Simulation summary

Ca5In2 (C2/c), neutral In interstitial, 28-atom cell, In-rich by PET-OMat-S (machine-learned potential) → ΔEf -0.34 eV
Ti2SnN, (11-20)-oriented slab, about 8 Å thick (on the ordered crystal's own axes), with Ge for the outermost Sn by DFT-r2SCAN → magnetization M 0.09 Bohr magnetons per atom